1. Na3As-type trilithium phosphide: PBE calculated smallest direct gap 2.129 eV
2. Ga3TeSeS, sheet: PBE calculated smallest direct gap 1.860 eV
3. Sc2Ge2Te5 in P-3m1, -1.2% biaxial strain in the (0001) plane: HSE06 calculated smallest direct gap 1.061 eV
4. ordered Hf0.6Zr0.4S0.6Se1.4 in P3m1, -0.75% biaxial strain in the (0001) plane: r2SCAN+D3(BJ) calculated smallest direct gap 1.285 eV
5. ordered PbS0.875Se0.125 in P2/m, -0.75% biaxial strain in the (001) plane: PBEsol (remark: doubtful: the gap is so narrow that the bands may be crossed or inverted) calculated smallest direct gap 0.074 eV
6. Al2CTe in R3m, +1.5% shear strain between [1-100] and [0001]: HSE06 calculated smallest direct gap 1.090 eV
7. ScSnSe2I in I-4m2, +3% uniaxial strain along [001], other dimensions held: LDA calculated smallest direct gap 0.571 eV
8. ScCu2InO4 in C2/m: PBEsol calculated smallest direct gap 1.260 eV
9. PbSnCl4 in R-3m, -2.4% biaxial strain in the (11-20) plane: PBE calculated smallest direct gap 3.112 eV
10. Ga4Al2P3Sb3 in P-4m2, -1.2% uniaxial strain along [110]: GLLB-SC calculated smallest direct gap 0.684 eV
11. tetragonal platinous sulfide, +2% biaxial strain in the (001) plane: GW (G0W0 from PBE) calculated smallest direct gap 1.270 eV; vs experimental value: PtS (tetragonal, B17, P42/mmc): band gap = 0.64 eV (polycrystal, thermal gap, p-type)
12. SrCaZr2O6 in P4/mmm: rSCAN calculated smallest direct gap 4.194 eV
13. ordered GeSe0.5Te0.5 in Pmn21: PBEsol calculated smallest direct gap 0.557 eV
14. ordered Hf0.5Zr0.5S2 in P-3m1, -2.4% uniaxial strain along [1-100], other dimensions held: LDA (VWN) calculated smallest direct gap 1.263 eV
15. Ge2Bi2SeTe4 in Cm, +2% biaxial strain in the (001) plane: HSE06@PBE calculated smallest direct gap 0.504 eV
16. ordered AlSb0.25P0.75 in P-43m: PBE+D3(BJ) calculated smallest direct gap 0.522 eV